First-principles data

Calculations on a single Cu adatom on a 2-ML pseudomorphic Co film on Cu(111) with GGA-PBEsol (remark: not checked against measurements; the added element's arrangement is assumed) yield a lowest hopping diffusion barrier of 0.089 eV. Calculations on TaNCl₃_ad on N-term. ε-TaN(101̄1) with rev-vdW-DF2 yield a minimum bond length from adsorbed-species tantalum to surface nitrogen of 2.01 Å, a shortest Ta-Ta bond length at the adsorbate/surface interface of 2.93 Å, a minimum bond length from adsorbed-species chlorine to surface tantalum of 2.57 Å, a minimum bond length from adsorbed-species nitrogen to surface tantalum of 2.11 Å, a maximum Ta-Cl bond length within the adsorbate of 2.68 Å and a Ta–N bond length in the adsorbate of 1.85 Å. Calculations on the reaction O-H* + Ru(EtCp)2 → O-Ru(EtCp)* + EtCpH (Ru(EtCp)2 = bis(ethylcyclopentadienyl)ruthenium) at a full inhibitor layer of (dimethylamino)trimethylsilane (bound by SiMe3(NMe2) + H* → SiC3H9* + C2H7N; 2.5 per nm²) on (101) surface of α-cristobalite SiO₂ with 4.9 single Si-OH groups per nm² (1.63 nm² slab cell, gas phase at 10 Pa) with transition-state theory on optB88-vdW//r2SCAN+rVV10 (remark: not checked against measurements; a higher saddle may lie on the way; with estimated vibrations) yield a log10 of net reaction events per site per second at 150 °C, disregarding competing reactions of -38.2, a log10 of net reaction events per site per second at 250 °C, disregarding competing reactions of -31.6 and a log10 of net reaction events per site per second at 350 °C, disregarding competing reactions of -27.0. Calculations on the reaction CH3C(CH2)NCCH2* → CH3C(CH2)N* + CH2C* on Si-terminated NiSi2(111) with RPBE//rev-vdW-DF2 (remark: not checked against measurements) yield a ΔE_rxn (species adsorbed separately) of 0.30 eV. Calculations on Al substituting for Ga at the (110) antiphase boundary in GaSb (gallium(III) antimonide) (F4̄3m) (charge q = 0, vs. the same site in the bulk crystal) with PBEsol on rescaled r2SCAN geometries (VASP) (remark: not checked against measurements) yield a site energy at 1.0 Å from the fault center with 1 Ga and 3 Sb neighbors of 0.127 eV and a segregation energy at a site with 4 antimony neighbours, 3.3 Å from the fault centre of 0.003 eV. Calculations on a Hf atom (bonded to 6 O at 1.98 to 2.40 Å and 1 N at 2.51 Å; 3.7 Å from the defect's centre; 2.7 Å into the monoclinic HfO2(010) from the electrode's outer plane) at Ti on Hf's site (3.3 Å into the monoclinic HfO2(010) from the electrode's outer plane) in a stack of (010)-oriented monoclinic HfO₂ between two (001)-oriented TiN electrodes with r²SCAN (remark: one small model of the interface; the stack has a lower, rebuilt form; includes a wider rearrangement of the stack) yield a topological (Bader) charge of Hf in the ground state of 2.69 e and a number of electrons gained by the core-ionized atom in bands within ~1 eV of E_F of 0.52. With harmonic transition-state theory on RPBE//rev-vdW-DF2, we obtain for the reaction CHCC(C)CC* → CCCC* + CHC* on Ru(10-11) a decadic logarithm of the forward rate coefficient in s⁻¹ at 200 °C of 2.6, a decadic logarithm of the forward rate coefficient in s⁻¹ at 300 °C of 4.5, a decadic logarithm of the forward rate coefficient in s⁻¹ at 400 °C of 5.8 and a log10 of the reverse rate coefficient in s⁻¹ per surface site at 300 °C, for unit coverages of the reacting species of 0.4. Calculations on CHCHCHCO adsorbed on the Rh(211) surface with rev-vdW-DF2 (remark: this method missed its lab check) yield a ΔE_f (vs. CH₄(g), H₂O(g), H₂(g)) of 3.70 eV. Calculations on a Zn atom (neighbours O at 1.95, 1.98 and 2.08 Å; H at 1.75 Å; nearest metal Zn at 2.80 Å; 1.75 Å from the defect) at interstitial H (charge -1; as H on metal; nearest metals Zn at 1.7 Å, Zn at 1.8 Å, Zn at 2.7 Å, Zn at 3.1 Å and Zn at 3.2 Å) in amorphous multicomponent oxide with In, Ga and Zn cations in a mole ratio of 5:1:6 with HSE06 on r2SCAN geometries (remark: such values missed their lab check; a learned potential made the glass; usually not the lowest form at this charge) yield a C_Q(⁶⁷Zn) of 29.3 MHz and a η (EFG) of 0.41. Calculations on an isolated Mg⁰–Y⁰ atom pair (spin treatment: unrestricted, state: lowest found) with scalar-relativistic r2SCAN yield an excess of α over β electrons at an interatomic distance of 2.4 Å of 3, an excess of α over β electrons at an interatomic distance of 2.6 Å of 3 and an excess of α over β electrons at an interatomic distance of 2.8 Å of 3. With r2SCAN with semicore states, we obtain for an O atom (bonded to 1 Ga and 3 Zn at 1.83 to 2.07 Å) in amorphous multicomponent oxide with In, Ga and Zn cations in a mole ratio of 3:1:2 (quenched structure 4, no defects) (remark: such values missed their lab check; a learned potential made the glass; the sign means little, as η is near 1) a C_Q(¹⁷O) of 2.39 MHz. Calculations on the N_O–Hᵢ pair in rutile stannic oxide (charge +1, spin 1/2, about Cs symmetry, nucleus: Sn with 5 O at 2.02 to 2.24 Å and 1 N at 2.10 Å, 2.1 Å from the atom with the most spin, mean of 2 alike) with PBEsol on HSE06 geometries (remark: a lower, rearranged state exists) yield a spin density integrated over the atom's Voronoi cell of -0.005 electrons. Calculations on gas-phase abstraction from MoI₄ by atomic hydrogen to form MoI₃ and HI with ωB97X-D3(BJ) yield an activation entropy at 298 K and 1 bar (from separated reactants, quartet path) of -79.4 J/(mol K) and a zero-point contribution to the activation enthalpy (from separated reactants, quartet path) of 12.0 kJ/mol. Calculations on the gas-phase dissociation TaCl3(NMe2)⁻ → TaCl2(NMe2)⁻ + Cl with ωB97M-V//ωB97X-D3(BJ) (remark: not checked against measurements; a ground state's spin is unsure; spin-contaminated) yield a ΔE of dissociation at 0 K of 4.87 eV. Calculations on the W_Zr defect in monoclinic zirconium oxide (total magnetic moment 1 μB for q = +1 and 2 μB for q = 0) with r²SCAN yield a ΔQ (+1/0) of 1.52 amu^½ Å and a max. atomic displacement, +1/0 of 0.11 Å. With r2SCAN+rVV10, we obtain for Mo(CO)6 adsorbed on a full inhibitor layer of benzotriazole (bound by benzotriazole + OH* → C6H4N3* + H2O; 3.6 per nm²), less one molecule per cell, on a-Al₂O₃ (7.2 OH/nm²) (1.11 nm² of surface per supercell) (remark: not checked against measurements; includes a rearrangement of the surface; one patch of a glass that a learned potential made; the slab has a lower form) an adsorption energy for molecular (undissociated) adsorption, negative if favourable of -0.83 eV.